Calculated properties

r2SCAN+rVV10 run on ordered SnPtS1.5Se2.5 (space group Pm, #6) (remark: doubtful) finished: reciprocal of the direction-averaged inverse hole effective mass = 1.216 mₑ
optB88-vdW run on SiCl3 (space group R-3), -0.8% biaxial strain in the (0001) plane (remark: doubtful) finished: reciprocal of the direction-averaged inverse hole effective mass = 2.157 mₑ
DFT (PBEsol) run on Sc2O3 (space group Pbca, #61), (100) plane strained biaxially by +1.2% finished: reciprocal of the direction-averaged inverse hole effective mass = 1.424 mₑ, strain energy = 3.039 meV/atom, mean biaxial stress (tension positive) = 3.534 GPa
DFT (r2SCAN) run on Cs2K3AuO2Te (space group P-4m2, #115) (remark: doubtful) finished: reciprocal of the direction-averaged inverse hole effective mass = 1.852 mₑ
DFT (PBEsol) run on InS (space group Pnnm, #58), +1% strain applied along the [001] axis (remark: doubtful: it relaxed to a cell whose proportions differ from the given one's by over 8%) finished: reciprocal of the direction-averaged inverse hole effective mass = 0.307 mₑ, strain energy = 0.395 meV/atom, axial stress under uniaxial loading (tensile positive) = 0.620 GPa
DFT (r2SCAN) run on BaAg2SiS3Se (space group Cmm2, #35) finished: reciprocal of the direction-averaged inverse hole effective mass = 0.510 mₑ
rMS-RPBEl run on CaAgTeCl (space group R-3m, #166) finished: reciprocal of the direction-averaged inverse hole effective mass = 0.541 mₑ
HSE06+D3 run on C6H12Se2 (space group P-1, #2), pressure: 0.5 GPa (remark: doubtful) finished: reciprocal of the direction-averaged inverse hole effective mass = 4.355 mₑ
DFT (r2SCAN) run on Al5B2P2As5 (space group R3m, #160) finished: reciprocal of the direction-averaged inverse hole effective mass = 0.319 mₑ
optB88-vdW run on Sr2SnO4 (space group P2_1/c, #14) (remark: doubtful) finished: reciprocal of the direction-averaged inverse hole effective mass = 3.923 mₑ
DFT (r2SCAN) run on ordered CsPbI0.75Cl2.25 (space group Pm, #6), (100) plane strained biaxially by +1% finished: reciprocal of the direction-averaged inverse hole effective mass = 1.830 mₑ, strain energy = 0.331 meV/atom, mean biaxial stress (tension positive) = 0.198 GPa
DFT (PBEsol) run on ordered In0.6Ga0.4P (space group C2, #5) finished: reciprocal of the direction-averaged inverse hole effective mass = 0.159 mₑ
DFT (r2SCAN) run on SrLuF5 (space group C2/c, #15) (remark: doubtful) finished: reciprocal of the direction-averaged inverse hole effective mass = 5.587 mₑ
DFT (PBEsol) run on CsBrF6 (space group R-3m, #166), +3% uniaxial deformation along [0001], cell otherwise fixed (remark: doubtful) finished: reciprocal of the direction-averaged inverse hole effective mass = 6.415 mₑ
MN15-L run on RbSrRhF6 (space group F-43m, #216) (remark: doubtful) finished: reciprocal of the direction-averaged inverse hole effective mass = 5.778 mₑ
DFT (LDA) run on LiHfRhSn (space group F-43m, #216) (remark: doubtful) finished: reciprocal of the direction-averaged inverse hole effective mass = 0.656 mₑ
DFT (LDA) run on AlN (space group Fm-3m, #225), +1.5% uniaxial deformation along [001], cell otherwise fixed finished: reciprocal of the direction-averaged inverse hole effective mass = 0.641 mₑ
DFT (r2SCAN) run on Ga2Al2NP3 (space group P3m1, #156) finished: reciprocal of the direction-averaged inverse hole effective mass = 0.342 mₑ
rSCAN run on Al6N5As (space group R3, #146) finished: reciprocal of the direction-averaged inverse hole effective mass = 0.848 mₑ
DFT (r2SCAN) run on CaPb2Te3 (space group P-3m1, #164) finished: reciprocal of the direction-averaged inverse hole effective mass = 0.210 mₑ, Voigt–Reuss–Hill shear modulus = 24.87 GPa, Young's modulus (Voigt–Reuss–Hill average) = 62.18 GPa, elastic stiffness c11 = 72.02 GPa, elastic stiffness c12 = 20.48 GPa
DFT (PBEsol) run on In3GaTe4, sheet, -0.75% uniaxial strain along a shortest lattice vector finished: reciprocal of the direction-averaged inverse hole effective mass = 0.263 mₑ, strain energy = 0.337 meV/atom, uniaxial stress as force per unit width (positive for tension) = -0.349 N/m
DFT (PBEsol) run on CsTiSe2 (space group C2/c, #15), (100) plane strained biaxially by -2% (remark: doubtful: the gap is so narrow that the bands may be inverted) finished: reciprocal of the direction-averaged inverse hole effective mass = 2.845 mₑ
DFT (r2SCAN) run on H8NC3Cl (space group P21/c), +1.2% uniaxial strain along [010] finished: reciprocal of the direction-averaged inverse hole effective mass = 3.303 mₑ
hybrid DFT (HSE06) run on KFeAlH6 (space group P312) (remark: doubtful) finished: reciprocal of the direction-averaged inverse hole effective mass = 9.075 mₑ
SCAN run on AuGaSe2 (space group Ibam, #72) (remark: doubtful) finished: reciprocal of the direction-averaged inverse hole effective mass = 0.749 mₑ
hybrid DFT (HSE06) run on β-TaNO (space group P2_1/c, #14) (remark: doubtful) finished: reciprocal of the direction-averaged inverse hole effective mass = 1.190 mₑ
rVV10 run on C16H4F10N4 (space group P-1, #2), pressure: 4 GPa (remark: doubtful) finished: reciprocal of the direction-averaged inverse hole effective mass = 2.199 mₑ
DFT (r2SCAN) run on RbHgTlCl6 (space group P312, #149), same cell size and shape as CsHgTlCl6 (remark: doubtful) finished: reciprocal of the direction-averaged inverse hole effective mass = 4.786 mₑ
DFT (r2SCAN) run on ordered ZnS0.25Se0.75 (space group Amm2, #38), -1.5% uniaxial deformation along [010], cell otherwise fixed finished: reciprocal of the direction-averaged inverse hole effective mass = 0.355 mₑ, strain energy = 2.065 meV/atom, axial stress under uniaxial loading (tensile positive) = -1.882 GPa
optB88-vdW run on ordered CuGa0.5Al0.5O2 (space group P-3m1, #164), (0001) plane strained biaxially by +0.8% (remark: doubtful) finished: reciprocal of the direction-averaged inverse hole effective mass = 4.135 mₑ
DFT (r2SCAN) run on SrAsP2 (space group P-1, #2) finished: reciprocal of the direction-averaged inverse hole effective mass = 0.474 mₑ, Voigt–Reuss–Hill shear modulus = 27.70 GPa, Young's modulus (Voigt–Reuss–Hill average) = 69.76 GPa, VRH Poisson's ratio = 0.259, longitudinal sound velocity vl (polycrystalline) = 4.659 km s⁻¹
r2SCAN+rVV10 run on Y2CrAlO6 (space group P4/mmm, #123) (remark: not the ground state) finished: reciprocal of the direction-averaged inverse hole effective mass = 1.545 mₑ, maximum local spin moment = 2.391 μ_B